Simulation summary

Ga2PN [#26] was studied in OFR2 (remark: doubtful: it includes the strain energy of another functional's geometry), where its mixing energy relative to GaN and GaP in the P63mc structure equals 163.9 meV/atom.